DFT results

triclinic C5H4LiNO3S (No. 2) / r2SCAN+rVV10 / mean Bader basin volume (Li): 3.1 Å³ / mean Bader basin volume (C): 10.4 Å³ / mean Bader basin volume (O): 18.3 Å³ / mean Bader basin volume (N): 16.2 Å³ / mean Bader basin volume (H): 6.3 Å³ / mean Bader basin volume (S): 5.0 Å³
tetragonal FeCo$_7$ (#123) / DFT-r2SCAN / unscreened plasma energy of free electrons: 7.17 eV / least unscreened plasma energy over polarisations: 6.95 eV / lowest plasmon: 12.03 eV / plasmonic quality −ε1/ε2 at 633 nm: 0.39 / sunlight absorbed by an opaque piece: 31 % / daylight through a 10 nm film: 22 %